C7Re10W2 [R-3m, No. 166] / r²SCAN / elastic shear modulus 279 GPa / elastic modulus (E) 684 GPa
CsFePO5 [P-1] / r2SCAN+U / elastic shear modulus 14 GPa / elastic modulus (E) 37 GPa
CsRbSc6In6(NO2)2F40 [Pm] / r²SCAN / elastic shear modulus 30 GPa / elastic modulus (E) 73 GPa
AlBFe [I4_1/amd, No. 141] / r²SCAN / elastic shear modulus 107 GPa / elastic modulus (E) 266 GPa